FePdSc (No. 74), cell parameters taken from ScRuPd; DFT (PBE); net magnetic moment: 0.71 μB per atom
Ag3Al4Cu3La2 (No. 38), under uniaxial strain of +0.8% in the [010] direction; PET-OMAD-S (machine-learned potential); volume: 18.1 Å³ per atom